According to RPBE//rev-vdW-DF2, the reaction MoCp(CO)2(NO)* → Mo(cyclo[CCHCHCHCH])(CO)2(NO)* + H* on Mo(321) (remark: it probably has a faster way to split) has an activation barrier relative to the adsorbed reactant of 1.38 eV and a transition-state level on the energy profile, with the gas-phase reactant as zero of -1.90 eV.